{"compound": "amorphous InGaZnO4 cooled from the melt at 3 K/ps", "system": "O atom (bonded to 2 In and 1 Ga; to 2 In and 2 Ga without the defect; 2.38 Å from the defect) at an O vacancy (charge +2; the missing O was bonded to 2 In, 1 Ga and 1 Zn; nearest metals Zn at 2.0 Å, In at 2.4 Å, Ga at 2.6 Å, In at 2.8 Å and Zn at 3.2 Å)", "method": "HSE06 on r2SCAN geometries", "remark": "such values missed their lab check; a learned potential made the glass; the sign means little, as η is near 1", "quadrupole coupling C_Q of ¹⁷O [MHz]": 4.03}
{"compound": "amorphous multicomponent oxide with In, Ga and Zn cations in a mole ratio of 2:1:1", "system": "O atom (bonded to 1 In, 1 Ga and 1 Zn at 1.84 to 2.05 Å), undefected host, quenched structure no. 3", "method": "r2SCAN with semicore states", "remark": "such values missed their lab check; a learned potential made the glass", "quadrupole coupling C_Q of ¹⁷O [MHz]": 4.46}